* chlorine-terminated Si(001)-2×1 surface with SB steps in the rebonded configuration, reaction GeH2(g) + Cl* → GeH2Cl* (insertion in a surface bond) at a surface Si atom that is rebonded to a step, 4.73 nm² surface cell: HSE06-D3(BJ)//r2SCAN+rVV10 with a ωB97M-V cluster correction (remark: not checked against measurements) binding energy before reaction (negative if bound) -1.09 eV, reaction energy relative to the separated reactants -1.79 eV
* hydroxylated α-cristobalite SiO2(101) (single silanols, 4.9 OH/nm²), reaction O-H* + BMe3 → O-BMe2* + CH4 (first ligand exchange), 1.63 nm² supercell: RPBE//r2SCAN+rVV10 (remark: not checked against measurements) initial-state adsorption energy ΔE_ads (negative if energetically favourable) 0.24 eV, energy of the separated products relative to the separated reactants -1.17 eV, ΔE (separated reactants → adsorbed products, before desorption) -1.03 eV, ΔE for desorption of the volatile product -0.15 eV